DFT results

According to rev-vdW-DF2, Hg3SO6 [P3121] (+2.4% biaxial strain in the (0001) plane) (remark: doubtful: the gap is so narrow that the bands may be inverted) has a hole eff. mass (directional harmonic avg.) of 1.879 m₀.

At the LDA level, Cd5SeTe4 [Imm2] shows a hole eff. mass (directional harmonic avg.) of 0.142 m₀.